Calculated properties

clean AlN(11-20) slab, neutral P atom on N's site, 1.07 nm² cell by HSE06-D3(BJ)//r2SCAN+rVV10 (remark: its k-points omit Γ, so the gap may be too wide) -> calculated gap of the thin slab with its surface states (with P in the fifth atomic layer) 4.20 eV, highest occupied level of the slab (with P in the fifth atomic layer, relative to vacuum) -6.05 eV, lowest unoccupied level of the slab (with P in the fifth atomic layer, relative to vacuum) -1.84 eV